MACE-MPA-0+D3(BJ) (machine-learned potential) predicts that CO2-III in No. 64 (at a pressure of 6 GPa) has a min. optical phonon freq. at Γ (imag. as negative) of 111.8 cm^-1.
PET-OMAD-S (machine-learned potential) predicts that Ta2ZnC (tantalum zinc carbide) in No. 166 has a min. optical phonon freq. at Γ (imag. as negative) of 124.4 cm^-1.
MACE-MPA-0 (machine-learned potential) gives ZrNbInC in P-3m1 a min. optical phonon freq. at Γ (imag. as negative) of 62.29 cm^-1.
PBEsol gives the Ag-Cu-Co-Sn compound AgCuCoSn in No. 47 (under +4.5% shear between [010] and [100]) a min. optical phonon freq. at Γ (imag. as negative) of 75.21 cm^-1.
EAM (force field) gives the Co-Pt-Ni compound Co2Pt2Ni3 in No. 8 a min. optical phonon freq. at Γ (imag. as negative) of 82.60 cm^-1.
MACE-MPA-0+D3(BJ) (machine-learned potential) predicts that Ca3YNP2 in No. 71 has a min. optical phonon freq. at Γ (imag. as negative) of 72.24 cm^-1.
rVV10 gives CSe2 in P42/mnm a min. optical phonon freq. at Γ (imag. as negative) of 29.03 cm^-1.
rVV10 predicts that ScSb5Te9 in P3m1 has a min. optical phonon freq. at Γ (imag. as negative) of 15.61 cm^-1.
PBEsol predicts that CuZr in Pm-3m (+4.5% uniaxial strain along [111]) has a min. optical phonon freq. at Γ (imag. as negative) of 134.4 cm^-1.
SevenNet-l3i5 (machine-learned potential) predicts that the Cd-Ni-Al compound CdNi2Al in No. 123 has a min. optical phonon freq. at Γ (imag. as negative) of 99.68 cm^-1.
PET-OMAD-S (machine-learned potential) predicts that the Cu-Au-Sn compound Cu2Au3Sn in No. 65 has a min. optical phonon freq. at Γ (imag. as negative) of 33.65 cm^-1.
PBEsol gives the Ti-Co-Cu compound Ti2Co3Cu in No. 166 a min. optical phonon freq. at Γ (imag. as negative) of -83.97 cm^-1.